Calculated properties

crystal; system; method; mean distance from B to 3 Si neighbours (for the defect's B, 64-site cell, one k-point) [Å]
diamond cubic silicon; complex formed by an Au substitutional and a B substitutional (AuSi–BSi), charge state +1, C_3v symmetry; HSE06 at r2SCAN's lattice; 2.057